Formula; System; Method; Remark; Harmonic wavenumber [cm-1]; Harmonic wavenumber with D in place of H [cm-1]
SiO2(101) (α-cristobalite, 4.9 single silanols/nm²); "band of the antisymmetric N-C stretch of CH3 bonded to N (the higher in wavenumber of 2 such; one mode per cell) at the reacting site after the step O-H* + SiMe2(NMe2)2 → O-SiMe(NMe2)2* + CH4, cell area 1.6 nm²"; r2SCAN+rVV10; "such values missed their lab check in r2SCAN+rVV10; the product may have lower forms"; 1206; 1200